Calculations on YZr2N3 [P-3m1] with DFT (r2SCAN) yield a formation energy of -2.0 eV/atom.
With DFT (PBEsol), we obtain for beta-Mn-type Al$_{2}$Mo$_{3}$C a volume per atom of 13 Å^3/atom.
With r2SCAN+rVV10, we obtain for Nd$_{4}$O$_{4}$Se$_{3}$ [Amm2] a formation energy of -3.1 eV/atom.
With DFT (PBEsol), we obtain for Pd$_{4}$Co$_{3}$ [C2/m] an elastic shear modulus of 76 GPa and a modulus of elasticity of 204 GPa.
Calculations on NO$_{2}$PtF$_{6}$ [Cmmm] with DFT (r2SCAN) yield an energy of the first peak relative to the first inflection point of 0.5 eV.
Calculations on ordered Mg$_{0.5}$Cd$_{0.5}$Se [P-4m2] with r2SCAN+rVV10 yield a volumetric mass density of 4.51 g/cm³, an energy above the convex hull of competing phases of 12 meV per atom and an E$_{coh}$ of 3.22 eV/atom.
With DFT (r2SCAN), we obtain for warwickite MgScO$_{4}$B (remark: without LO-TO splitting) a maximum zone-center phonon frequency (no LO-TO splitting) of 1375 cm⁻¹.
Calculations on orthorhombic Mn6CoOs [Cmmm, #65] with DFT (r2SCAN) yield an elastic shear modulus of 79 GPa and a modulus of elasticity of 195 GPa.
Calculations on TlGe3SbTe5 [R3m] with r2SCAN+rVV10 yield a volume per atom of 29 Å^3/atom.
Calculations on Th2Ge3Sb [Amm2] with DFT (r2SCAN) yield a volumetric mass density of 9.02 g/cm³, an energy above the convex hull of competing phases of 4 meV per atom, an E$_{coh}$ of 5.07 eV/atom and a density of states at the Fermi level of 0.38 per eV per atom.
Calculations on Th4GeAs3 [Pm-3m] with r2SCAN+rVV10 yield a magnetic moment of 0.0 μB/atom.
With Boltzmann equation in r2SCAN, we obtain for Zn$_{2}$BaO$_{3}$ [Immm] a relative coherence contribution to the lattice thermal conductivity at room temperature (BTE, r2SCAN) of 9.90 %, a max/min LTC anisotropy at room temperature (DFT-r2SCAN + BTE) of 1.10, a smallest eigenvalue of the κ$_{L}$ tensor at room temperature (r2SCAN-BTE) of 3.90 W/(m K), a r2SCAN Boltzmann-equation mean phonon linewidth relative to frequency at room temperature of 4.78 % and a Tr(κ$_{L}$)/3 (r2SCAN, T = 300 K) of 4.07 W/(m K).